We ran r2SCAN with spin–orbit coupling on WMn₃B₄ in Pm, no. 6 and found that its orbital moments (spins along [−0.83 0 1], W) is 0.012 μB.

We ran r2SCAN with spin–orbit coupling on NbCoRhPt in Pmmm, no. 47 and found that its orbital moments (spins along c, Co) is 0.035 μB and its orbital moments (spins along b, Nb) is -0.008 μB.